Computed values

Q: What does DFT-PBEsol give for TaSi2C3 [P3m1] (remark: doubtful)?
A: The ρ(300 K) is 151.6 μΩ·cm.

Task: estimate the DFT-PBEsol result for ZrTaC2 [P4/mmm].
Answer: ρ(300 K) 16.6 μΩ·cm